{"formula": "monoclinic Ca₃Si₂P₄", "sg": "P2₁/c", "case": "conduction electrons", "xc": "HSE06 + SOC", "Seebeck coefficient at 600 K and a carrier concentration of 1e+18 cm⁻³ [μV/K]": -614, "Seebeck coefficient at 600 K and a carrier concentration of 1e+19 cm⁻³ [μV/K]": -416, "Seebeck coefficient at 600 K and a carrier concentration of 1e+20 cm⁻³ [μV/K]": -222, "Seebeck coefficient at 600 K and a carrier concentration of 1e+21 cm⁻³ [μV/K]": -68}